LuYPt2 (Fm-3m), no spin by DFT (r2SCAN) => cell volume per atom 20.4 Å^3/atom